formula	space group	system	method	result
CNNb₂Ti₂	Pm, #6	lattice fixed to that of Hf₂Ti₂CN	r²SCAN	electronic density of states near the Fermi level (within about 0.2 eV) 0.488 states/eV per atom; direction-averaged Drude plasma frequency 3.193 eV; bulk resistivity × MFP, directional mean 17.06 10⁻¹⁶ Ω m²
Ta2Nb2Pt	Cm	-	HSE	electronic density of states near the Fermi level (within about 0.2 eV) 0.629 states/eV per atom